AgCu2O4 in P-1; v2-sregTM; DOS near EF (about ±0.4 eV): 0.437 states/eV per atom
FeRh3Al2 in P4/mmm, tetragonal; PBEsol; min. optical phonon freq. at Γ (imag. as negative): 118.4 cm-1
MgSc3Au2(101) surface in P4/mmm, tetragonal, 13.0 Å film; r2SCAN+SOC; work function φ: 3.70 eV
Cu2In2SeS3 in C2; TM (remark: doubtful: it includes the strain energy of another functional's geometry); formation enthalpy: -0.44 eV/atom
Cr2TiO4 in C2/c, monoclinic, substitutional niobium on the titanium site (NbTi), 1 in 4; TASK; M_tot per cell: 1 Bohr magnetons; largest atomic spin magnetic moment: 3.782 Bohr magnetons
Fe6GeSi in P4/mmm, tetragonal, neutral carbon at an interstitial site (C_i), 32-atom cell, from the pure elements; PBEsol; defect formation enthalpy ΔHf: 0.25 eV
SrLu2F8 in C2/m, monoclinic; r2SCAN; direction-averaged hole mass mh (harmonic mean): 4.078 m_e; median of the optical transition energies: 13.30 eV
La6AgGa(100) surface in I4/mmm, tetragonal, 13.3 Å film; HSEsol; work function φ: 2.93 eV
MgBeSe2 in P3m1, (11-20) surface, 9.7 Å film; SevenNet-l3i5 (machine-learned potential); surface energy per unit area: 0.26 J m-2
Sc2V2O7 in C2/m, Mn substituting for Sc, 1 in 6; r2SCAN; M_tot per cell: 10 Bohr magnetons; largest atomic spin magnetic moment: 4.132 Bohr magnetons
ScCo4Sb2(100) surface in P4_2/mnm, tetragonal, 10.9 Å film; HSE06 (remark: doubtful); work function φ: 4.39 eV
La3RhIn3Sn2 in P-62m, hexagonal; r2SCAN+SOC (remark: doubtful: it includes the strain energy of another functional's geometry); formation enthalpy: -0.83 eV/atom
Zr2MoN3 in C2/m, (100) surface, 5.7 Å film; PBEsol; work function φ: 3.37 eV
InAuAs2(010) surface in C2/m, monoclinic, 5.5 Å film; PBEsol; work function φ: 3.94 eV
Co3AgCu2 in Pm, monoclinic; PBEsol; DOS near EF (about ±0.4 eV): 0.912 states/eV per atom; spin polarization near EF: -65.62 %; Voigt–Reuss–Hill shear modulus: 71.38 GPa; polycrystalline Young's modulus (Hill): 188.8 GPa; largest atomic spin magnetic moment: 1.677 Bohr magnetons; νH: 0.323
Ni3Bi2Se2 in I2_13, cubic, neutral antisite nickel on the selenium sublattice (NiSe), 28-atom cell; SCAN; DOS near EF (about ±0.4 eV): 0.458 states/eV per atom